Calculated properties

HISS + one-dimensional multiphonon theory with HSE06 coupling predicts that an O self-interstitial (O<sub>i</sub>) in cubic Y<sub>2</sub>O<sub>3</sub> (Ia-3, cubic) (total magnetic moment 1 μB for q = +1 and 0 μB for q = 0) (remark: the host also self-traps holes; from an extrapolated curve; such values missed their lab check badly, and real capture can be far faster) has a direct MPE hole capture cross section at 300 K (initial charge 0) of 4e-15 cm².